Computed values

wurtzite AlN containing 8.33 at.% gadolinium relative to total cations, (0001)-oriented film at -2% epitaxial strain, biaxial, one Al44Gd4N48 special quasirandom structure, uniform switching through the hexagonal layered (h-BN-type) phase; r2SCAN; Ps = ΔP/2 along the c axis: 136.9 μC/cm2
Si0.5Ge0.5(100)(2×1) at 1 ML H coverage (one H on each dimer atom), reaction Ge-H* + Ge2H6 → Ge-GeH2(GeH3)* + H2, lateral cell area 1.22 nm², under 10 Pa of gas; transition-state theory on ωB97M-V//r2SCAN+rVV10 (remark: r2SCAN+rVV10 missed its lab check on sticking probabilities; a lower path may exist; one random arrangement of the alloy); common logarithm of the net per-site reaction rate in s⁻¹ at 150 °C, competition from other reactions ignored: -21.5; common logarithm of the net per-site reaction rate in s⁻¹ at 250 °C, competition from other reactions ignored: -17.3; common logarithm of the net per-site reaction rate in s⁻¹ at 350 °C, competition from other reactions ignored: -14.4; common logarithm of the net per-site reaction rate in s⁻¹ at 450 °C, competition from other reactions ignored: -12.3
theta-TaN, boron interstitial (B_i), most stable configuration on the diffusion path; PBEsol (remark: a rival form or path lies close; not checked against measurements); lowest principal elastic dipole moment (positive sign: defect expands the lattice): 15.2 eV; P2, elastic dipole tensor eigenvalue with P1 ≤ P2 ≤ P3 (positive for expansion): 16.6 eV; highest principal component of the elastic dipole tensor, P_max (positive for expansion of the host): 35.9 eV
Ge(111)-F surface, reaction H2(g) + F* → H* + HF(g) (exchange with a surface group; the two bonds swap partners) at a surface Ge atom, slab model with a 1.25 nm² lateral cell; r2SCAN+rVV10; interatomic distance of the newly created H-Ge bond in the reaction product: 1.53 Å
Zn/Ti co-substituted wurtzite GaN with cation-site fractions of 16.7% Zn and 16.7% Ti, zero pressure, one Ga32Zn8Ti8N48 SQS, single-domain state; PBEsol (remark: not checked against measurements); stiffness matrix element C11: 298 GPa; stiffness matrix element C12: 132 GPa; stiffness matrix element C13: 110 GPa; stiffness matrix element C33: 304 GPa; stiffness matrix element C44: 74 GPa
MoCl2 on the Mo/Si-terminated (110) surface of tetragonal MoSi2; r2SCAN+rVV10//rev-vdW-DF2 (remark: the same calculation in rev-vdW-DF2 missed its lab check); formation energy relative to Mo(s), HCl(g) and H2(g): -2.61 eV
Si (Fd-3m), (211) surface, 18.9 Å slab, a cut that shares one atomic plane's atoms between the two sides, reconstructed in a cell of 3.85 × 18.84 Å, for the Si atom 0.56 Å below the outermost atom; r2SCAN (remark: may depend on the slab's thickness; the slab may have begun to change phase, so it may depend on the thickness); Bader charge: -0.15 e; shortest Si-Si interatomic distance: 2.292 Å; site-resolved magnetic moment: 0.00 μB
the aqueous cleavage of the Si-O bond of Si(CH3)2F-OSiH3 (a cluster model of a low-k organosilicate) by HF with H3O⁺, 3 further explicit waters, etchant at 1 mol/L, its parts already together, direct path with no adduct; ωB97M-V/SMD//B3LYP-D4 (remark: this method missed its lab check; the change with temperature is unreliable; a lower path may exist); Gibbs energy of activation at 80 °C taken as the largest increase from the reactants or any preceding minimum: 98.0 kJ mol⁻¹; log₁₀(k_TST/s⁻¹) per bond (80 °C, [preassociated etchant] = 1 M): -1.6